Calculated properties

With r²SCAN+rVV10, we obtain for the reaction RuO4 → RuO3* + O* at a full inhibitor layer of butylphosphonic acid (bound by BuPO3H2 → PC4H10O3* + ½ H2; 5.7 per nm²) on bare Ru(0001) slab (simulation cell cross-section 1.57 nm²) (remark: not checked against measurements; includes a rearrangement of the surface; other bonds change too; the inhibitors move aside, over an unknown barrier; the reference layer relaxed to a lower form) a reaction energy before product desorption, relative to the separated reactants of -3.03 eV.

With optB88-vdW//rev-vdW-DF2, we obtain for H loss from CH2NH* to give CH2N* and H* on Si-terminated C49-TiSi2(021) (a axis shortest, b axis longest) (remark: not checked against measurements; the surface itself rearranges) an energy change of the surface reaction, each species adsorbed on its own of -0.24 eV.

Calculations on the reaction SiC* → C* + Si* on Mo(321) with RPBE//rev-vdW-DF2 (remark: not checked against measurements) yield an energy change of the surface reaction, each species adsorbed on its own of 0.04 eV.

With rev-vdW-DF2//r²SCAN+rVV10, we obtain for the reaction OH* + PhSH → SPh* + H2O (PhSH = benzenethiol) on amorphous HfO2 with 6.7 OH per nm² (1.19 nm² cell) (remark: not checked against measurements; one patch of a glass that a learned potential made) a reaction energy before product desorption, relative to the separated reactants of -0.81 eV, a reaction energy including product desorption, relative to the separated reactants of 0.86 eV, a reaction energy from the separated reactants to the separated products, with the surface annealed of 0.59 eV and a byproduct desorption energy, E_des of 1.67 eV.